crystal  space group  case  theory  remark  result
ordered Al0.5Ga0.5N  P-3m1  -  LDA  doubtful: it includes the strain energy of another functional's geometry  E_form -0.96 eV per atom
hafnium titanium zirconium silicide (HfTiZr4Si4)  P4/m  +2% biaxial strain in the (001) plane, other dimensions held  PBEsol  -  computed band gap E_g 0.00 eV